{"formula": "CdZnS2", "sg": "P-4m2", "case": "neutral S interstitial, 32-atom cell, from the pure elements", "xc": "r2SCAN+D4", "defect formation enthalpy ΔH_f [eV]": 1.63}
{"formula": "cubic Ba₂CaSeO₆(110) surface", "sg": "Fm-3m", "case": "film thickness 8.7 Å", "xc": "HISS+SOC", "theoretical band gap [eV]": 3.94}